Computed values

When a Sr contact to AlGaAs2(001) is calculated with r²SCAN with HSE06 band edges (remark: this method failed a lab check: a barrier's change between two contacts on one III–V crystal; this method failed a lab check: a barrier's change between two nitrides or other such compounds on Si or Ge), the n-SBH is 0.64 eV and the p-SBH is 1.09 eV.
When the Nb2Si2O9/Ge heterojunction is calculated with r²SCAN with hybrid band edges (remark: a learned potential made the glass; this method failed its lab check), the CBO (insulator minus the semiconductor) is 1.228 eV.